trigonal cobalt palladium silicide (Co2PdSi6) (P-3m1)
functional: MACE-MPA-0 (machine-learned potential)
lowest optical phonon at the zone centre (negative if imaginary): 66.80 cm⁻¹

L12 ScIr3 (Pm-3m)
functional: r²SCAN
lowest optical phonon at the zone centre (negative if imaginary): 122.4 cm⁻¹

TaNb2WP4 (R3m)
functional: PET-OMAD-S (machine-learned potential)
lowest optical phonon at the zone centre (negative if imaginary): 74.72 cm⁻¹

HfNI, two-dimensional crystal, -1% biaxial strain in its plane
functional: GGA-PBEsol
lowest optical phonon at the zone centre (negative if imaginary): 61.90 cm⁻¹

WC-type NbN (P-6m2), at 12 GPa
functional: PET-OMat-S (machine-learned potential)
lowest optical phonon at the zone centre (negative if imaginary): 552.3 cm⁻¹

rhombohedral ordered In2S1.5Se1.5 (R32)
functional: r²SCAN
lowest optical phonon at the zone centre (negative if imaginary): 53.62 cm⁻¹

rhombohedral InGaSeTe (R3m)
functional: MACE-MPA-0+D3(BJ) (machine-learned potential)
lowest optical phonon at the zone centre (negative if imaginary): 44.42 cm⁻¹

Ca3Ag3PSb2 (P-6)
functional: PET-OMat-S (machine-learned potential)
lowest optical phonon at the zone centre (negative if imaginary): 55.40 cm⁻¹

trigonal Pb2ZnS2Se (P3m1)
functional: DFT-LDA
lowest optical phonon at the zone centre (negative if imaginary): 42.56 cm⁻¹

TaSi5Ge6 (C2)
functional: GGA-PBEsol
lowest optical phonon at the zone centre (negative if imaginary): 54.34 cm⁻¹

orthorhombic sodium tantalum sulfide (NaTaS3) (Amm2)
functional: PET-OMat-S (machine-learned potential)
lowest optical phonon at the zone centre (negative if imaginary): -54.90 cm⁻¹

trigonal scandium gallium nitride (Sc2GaN3) (P-3m1), on the lattice of Sc2InN3
functional: GGA-PBEsol
lowest optical phonon at the zone centre (negative if imaginary): 65.39 cm⁻¹
mean electronic relative permittivity: 10.04

cubic intermetallic MnAg2Sn (Fm-3m)
functional: MACE-MPA-0 (machine-learned potential)
lowest optical phonon at the zone centre (negative if imaginary): 95.18 cm⁻¹

trigonal intermetallic AuNiSn2 (P3m1)
functional: SevenNet-l3i5 (machine-learned potential)
lowest optical phonon at the zone centre (negative if imaginary): 29.65 cm⁻¹

AgInTe2 (I-42d)
functional: DFT-LDA
lowest optical phonon at the zone centre (negative if imaginary): 32.04 cm⁻¹

orthorhombic ordered GaTe0.5Se0.5 (Fmmm)
functional: PET-OMAD-S (machine-learned potential)
lowest optical phonon at the zone centre (negative if imaginary): -44.27 cm⁻¹

trigonal HfNbCr2Al2C2 (P3m1)
functional: SevenNet-l3i5 (machine-learned potential)
lowest optical phonon at the zone centre (negative if imaginary): 59.87 cm⁻¹

cubic intermetallic LiPtIn2 (Fm-3m)
functional: optB86b-vdW
lowest optical phonon at the zone centre (negative if imaginary): 107.4 cm⁻¹

orthorhombic CsNC (Amm2)
functional: GGA-PBEsol
lowest optical phonon at the zone centre (negative if imaginary): 57.35 cm⁻¹

GaAlAsSb (R3m)
functional: DFT-LDA
lowest optical phonon at the zone centre (negative if imaginary): 57.34 cm⁻¹

cubic intermetallic Li3Ga (Fm-3m), on the lattice of Li3Ag
functional: MACE-MPA-0 (machine-learned potential)
lowest optical phonon at the zone centre (negative if imaginary): 178.8 cm⁻¹

Te-I, at 1.5 GPa
functional: PBE+D3
lowest optical phonon at the zone centre (negative if imaginary): 79.76 cm⁻¹

rhombohedral MgCdSTe (R3m), -1% biaxial strain in the (11-20) plane
functional: GGA-PBE
lowest optical phonon at the zone centre (negative if imaginary): 50.41 cm⁻¹

trigonal ordered Ge0.5Si0.5C (P3m1), +2.4% biaxial strain in the (11-20) plane
functional: MACE-MPA-0 (machine-learned potential)
lowest optical phonon at the zone centre (negative if imaginary): 190.6 cm⁻¹